With RPBE on r²SCAN geometries, we obtain for the recoil ejection of Cl from the surface of OH/H-terminated Si(100)-(2×1) (one of each per dimer, all OH on the same side of the row) after replacement of 2.5 OH per nm² by Cl (kick along the outward normal to the Cl atom, which has 1 Cl-Si bond to the surface and lies 0.16 Å below the highest atom, 1.18 nm² cell at 0 K) (remark: the same calculation in r2SCAN missed its lab check on differences between elements' cohesive energies) an energy to remove a neutral Cl atom to infinity without relaxation of 3.86 eV.
Calculations on a free-standing (011) slab of polar orthorhombic (Pca21) Hf0.5Zr0.5O2 with 12 cation layers (polar axis c, Hf and Zr in alternate planes, with 1 × (F⁻ added on the positive face and O replaced by F on the negative face) per 37 Å² cell) with r²SCAN+rVV10 (remark: not checked against measurements) yield a σ_surf along the 5.25 Å cell vector (tension-positive convention) of -0.04 N/m, a surface stress f_⊥ (perpendicular to the 5.25 Å cell edge, positive for tension) of 3.74 N/m and an abs. shear surface stress (along the 5.25 Å cell axis) of 0.02 N/m.
With ωB97M-V/C-PCM//B3LYP-D4, we obtain for the H3PO4-aided Si-N hydrolysis step in aqueous etching of hydrogen-rich nitride or polysilazane (cluster model SiH(NH2)2-NHSiH3) (3 further explicit waters, etchant at 1 mol/L, associative path) (remark: this method missed its lab check; probably overstates the barrier, as another protonated group would leave first; ωB97M-V's Si-N barriers are far below those from measured etch rates) an overall free-energy barrier ΔG‡ (25 °C, largest climb from the reactants or any earlier minimum, even an off-pathway one) of 80.6 kJ/mol and a log10 of the per-bond transition state theory rate in s⁻¹ at 25 °C in 1 M etchant of -1.3.
Calculations on gaseous SiCl2(SMe) (name: dichloro(methanethiolato)silicon) with r²SCAN-D4//ωB97X-D3(BJ) (remark: not checked against measurements) yield a vertical ionization potential of 8.27 eV, a first adiabatic ionization energy of 7.18 eV, a vertical EA of 1.42 eV, an AEA of 2.39 eV and a first VDE of the corresponding monoanion of 3.19 eV.
Calculations on Si-doped InAs (F-43m, 6.6×10²⁰ cm⁻³, 3.7% of In sites substituted) (periodic array of neutral dopants, at the undoped r2SCAN+rVV10 lattice, no spin-orbit coupling) with HSE06 on r²SCAN geometries (remark: not checked against measurements) yield a ΔE of the lowest split CBM level (doped minus undoped) of -0.216 eV, a spectral weight of the lowest level of the split conduction band edge of 90 %, a doping-induced energy shift of the second level from the bottom of the split CB edge manifold of 0.859 eV and a CB-edge spectral weight in the 2nd-lowest split level of 8 %.
Calculations on non-polar orthorhombic (Pbcn) HfO2 with Al on 6.25% of the cation sites and compensating vacancies on 1.56% of the O sites (clamped to the polar phase's (001) plane at -2% biaxial strain, in its own lowest orientation, one quasi-random Hf30Al2O63 cell) with r²SCAN+rVV10 (remark: not checked against measurements) yield a calculated bandgap (counting any defect levels) of 4.35 eV.
Calculations on a Zn atom (bonded to 4 O at 1.90 to 2.21 Å) in low-density a-InGaZnO4 (ρ = 5.24 g/cm³) (defect-free, quenched sample 1) with r²SCAN (remark: such values missed their lab check; a learned potential made the glass; the sign means little, as η is near 1) yield a ⁶⁷Zn quadrupole coupling constant (C_Q) of 25.8 MHz and an electric-field-gradient (EFG) asymmetry η of 0.90.
Calculations on F on O's site in wurtzite ZnO (P63mc) (charge +1, C3v symmetry, atom: the defect's F, with 4 Zn as neighbours) with r²SCAN yield an on-site force constant along the stiffest axis (all other atoms fixed) of 4.50 eV/Å², a self-force constant along the middle principal axis with the rest of the lattice frozen of 4.43 eV/Å² and an on-site IFC (softest axis, other atoms fixed) of 4.15 eV/Å².
With PBEsol on HSE06 geometries, we obtain for B on Si's site next to interstitial H in alpha-quartz SiO2 (P3221) (charge +1, spin 1/2, about C1 symmetry, nucleus: Si with 4 O at 1.60 to 1.65 Å, 3.39 Å from the atom with the most spin) (remark: HSE06, which gave the structure, may spread the hole too far) an atomic spin population (Voronoi partitioning) of -0.001 electrons.
With r²SCAN, we obtain for Na(i) in rutile TiO2 (P4_2/mnm, No. 136) (remark: a lower state may be missing) an unpaired-electron count n_unp at a net charge of +1 of 0.0 and an unpaired-electron count n_unp at a net charge of 0 of 1.
Calculations on the etch step (*Ge)2(*SiH)GeH + Cl2(g) → (*Ge)(*SiH)GeHCl + *GeCl (Cl2 breaking the Ge-Ge back bond) on Si0.5Ge0.5(100)-(2×1) surface, each dimer atom capped by one H (1.22 nm² cell) with r²SCAN+rVV10 (remark: not checked against measurements; one random arrangement of the alloy) yield an adsorption energy E_ads prior to reaction, with negative values for exothermic adsorption of -0.30 eV and a reaction energy ΔE_r from the isolated reactants to the product of -1.85 eV.
With PBEsol, we obtain for the 180° domain wall on (10-10) in wurtzite LiI (the zigzag inversion boundary IDB*) (remark: not checked against measurements) an E_DW of 22.7 mJ/m², an areal energy barrier for rigid domain-wall motion by one step of 56.7 mJ/m² and a polarization change across the domain wall of 44.6 μC cm⁻².
Calculations on a single gas-phase pair of neutral Se and Au atoms (lowest electronic state found, relative to the separate atoms) with scalar-relativistic CCSD(T) (remark: not checked against measurements) yield a pair interaction energy at an interatomic distance of 1.8 Å of 2.254 eV, a pair interaction energy at an interatomic distance of 2 Å of -1.145 eV and a pair interaction energy at an interatomic distance of 2.2 Å of -2.197 eV.
With r²SCAN+rVV10 on r²SCAN geometries, we obtain for molybdenum interstitial in amorphous HfSiO4 (charge 0, mean over cells' lowest sites) (remark: not checked against measurements; a learned potential made the glass; charge or spin leaves the guest in some cells) an E_sol (ref. bulk Mo) of 3.56 eV and an E_sol vs. isolated Mo atom of -2.43 eV.
Calculations on the reaction Ir(EtCp)(cod)* → Ir(cod)* + (EtCp)* on Al/Ir-terminated IrAl(110) (cod: 1,5-cyclooctadiene) with r²SCAN+rVV10//rev-vdW-DF2 (remark: this method puts whole depositions too far uphill) yield a surface reaction energy ΔE, each adsorbate in its own cell of -2.22 eV.
Calculations on the gas-phase dissociation WO2H(OiPr) → WO2(OiPr) + H with r²SCAN-D4//ωB97X-D3(BJ) (remark: not checked against measurements) yield a bond dissociation energy at 0 K of 3.42 eV.
Calculations on the H(i)–S(N) center in wurtzite GaN (charge 0, Cs symmetry, local vibrational mode: the 3rd highest of 3) with HSE06 at r²SCAN's lattice yield a vibrational frequency in the harmonic approximation of 1217 cm^-1.
Calculations on wurtzite Ga0.75Sc0.25N alloyed with Y at 4.17% of the cation sites (stress-free, one quasi-random Ga34Sc12Y2N48 cell) with PBEsol (remark: the same calculation in r2SCAN+rVV10 missed its lab check) yield an ε_xx^∞ (x ⊥ c) of 6.25 and an ε_zz^∞ (z ∥ c) of 6.41.
Calculations on the gas-phase reaction CCl → C + Cl with PBE0-D3(BJ) yield a BDE_298 of 420.6 kJ/mol and a reaction entropy change at 298 K, 1 bar of 99 J/(mol K).
With detailed balance with unit sticking on rev-vdW-DF2, we obtain for CH3I adsorbed on Al/Co-terminated CoAl(110) (remark: this method missed its lab check on binding energies) a log10(k_d/s⁻¹) for desorption at 200 °C of 5.1, a log10(k_d/s⁻¹) for desorption at 300 °C of 6.8 and a log10(k_d/s⁻¹) for desorption at 400 °C of 8.0.
With RPBE on r²SCAN+rVV10 geometries, we obtain for isolated rhenium atom on a free-standing hexagonal BN monolayer with a divacancy (remark: not checked against measurements; assumes that the spin changes freely; leaving the opening costs more) an out-of-plane migration barrier through the layer from the landing site of 1.04 eV.
Calculations on the P-4m2 phase of Si3Ge in which bismuth substitutes for 4.17% of the silicon atoms (1.5×10²¹ dopants per cm³) (ordered alloy, periodic array of neutral dopants, site beside 2 Si and 2 Ge, at the undoped r2SCAN lattice, site symmetry mm2, no spin-orbit coupling) with TASK on r²SCAN geometries (remark: the same calculation in HSE06 missed its lab check; another form is close in energy, and other methods may prefer it; the sampled k-points may miss some valleys) yield an optical mass of the pristine host at the same free-electron density with compensating jellium of 0.450 m_e and an unscreened plasma frequency of the undoped host with the same number of electrons in a jellium background of 2.15 eV.
Calculations on the gas-phase reaction Al(EtCp)(CH3)2 → Al(CH3)3 + cyclo[C(CH2)CHCHCHCH] with r²SCAN+rVV10//PBE0-D3(BJ) (remark: the same calculation in ωB97M-V missed its lab check on main-group barriers; a bond opens before this saddle, over an unknown barrier) yield a single-step activation enthalpy at 298 K of 169.0 kJ/mol.
Calculations on gaseous WF2(OH) (name: difluoro(hydroxo)tungsten) with r²SCAN-D4//ωB97X-D3(BJ) (remark: not checked against measurements) yield a first VDE of the corresponding monoanion of 1.10 eV.
Calculations on the band of the symmetric Cu-N stretch of NH bonded to C and two Cu (one mode per cell) at the reacting site after the step aniline → NHPh* + H* (aniline dissociates at a bond to H) on clean Cu(111) (0.9 nm² cell) with r²SCAN+rVV10 (remark: not checked against measurements; the product may have lower forms) yield an integrated IR absorption intensity per cell, polarised along the surface normal of 5.0 km/mol.
Calculations on the sixth transition state in the aqueous cleavage of the Ge-O bond of Ge(OH)2F-OSiH3 (a cluster model of SiGe's oxide) by HF with H3O⁺ (3 further explicit waters, etchant at 1 mol/L, its parts already together, associative path; at this point: Ge-O breaks) with B3LYP-D4/C-PCM yield a Ge(central)–O(leaving) bond length of 2.871 Å and a magnitude of the unstable-mode frequency of 60 cm^-1.
Calculations on one Ni atom on suspended single-layer 1T-PtS2 with a closest-spaced pair of V_S, one per face with r²SCAN+rVV10 (remark: not checked against measurements; the empty opening is metastable; assumes that the spin changes freely; leaving the opening costs more) yield an out-of-plane migration barrier through the layer from the landing site of 1.04 eV.
With HSE06-D3(BJ)//r²SCAN+rVV10, we obtain for the reaction O-[C4H12NSi]* + MoOCl4 → O-MoCl4(O[C4H12NSi])* at a full inhibitor layer of bis(dimethylamino)dimethylsilane (bound by SiMe2(NMe2)2 + H* → SiC4H12N* + C2H7N; 1.8 per nm²) on amorphous Al2O3 film surface with an areal OH density of 7.2/nm² (1.11 nm² cell) (remark: not checked against measurements; one patch of a glass that a learned potential made; the slab has a lower form) a reaction energy with the products still adsorbed, referenced to the separated reactants of -0.89 eV.
With HSE06, we obtain for an O vacancy decorated with NH near the interface of amorphous SiO2 on amorphous InGaZnO4 (1.3 Å into the amorphous InGaZnO4 from interface 1) (remark: one site in one model; a lower structure may be missing; the passivant doesn't stay bonded at the defect; includes a wider rearrangement of the stack; not checked against measurements) an energy released on binding a free NH radical (positive if bound), charge +2 throughout of 1.72 eV.
With RPBE, we obtain for Cu diffusing along the (11-21)[1-100] STGB of hcp Ru (remark: the same calculation in r2SCAN missed its lab check) an activation energy Q for diffusion parallel to [1-100], incl. any defect formation of 2.99 eV, an activation energy Q for diffusion parallel to [11-2-6], incl. any defect formation of 2.99 eV, an activation energy difference relative to bulk diffusion, along the easiest direction of -1.45 eV and a difference between grain-boundary and bulk activation energies plus segregation energy (lowest-barrier direction) of -1.94 eV.
Calculations on the reaction Ru(cymene)(chd) → Ru(cymene)* + chd (Ru(cymene)(chd) = (1,3-cyclohexadiene)(p-cymene)ruthenium) on non-crystalline Si3N4 with 4.3 surface NH2 and 4.3 surface NH per square nanometer (1.16 nm² cell, gas at 10 Pa) with transition-state theory on rev-vdW-DF2//r²SCAN+rVV10 (remark: this method missed its lab check on sticking probabilities; a lower path may exist; its edge-sharing tetrahedra may be unusually reactive; one patch of a glass that a learned potential made; the slab has a lower form; with estimated vibrations) yield a log10 of the site-normalised net rate (s⁻¹) at 150 °C, parallel reactions not considered of -27.6, a log10 of the site-normalised net rate (s⁻¹) at 250 °C, parallel reactions not considered of -22.4, a log10 of the site-normalised net rate (s⁻¹) at 350 °C, parallel reactions not considered of -18.8 and a log10 of the site-normalised net rate (s⁻¹) at 450 °C, parallel reactions not considered of -16.3.
Calculations on monoclinic P21/c HfO2 with 6.25% Si substitution on the cation sublattice and 1.56% uncompensated vacancies on the O sublattice (stress-free, one quasi-random Hf30Si2O63 cell) with r²SCAN+rVV10 yield a mean BEC of Si of 3.56 e, a mean BEC of Hf of 5.12 e and a mean BEC of O of -2.55 e.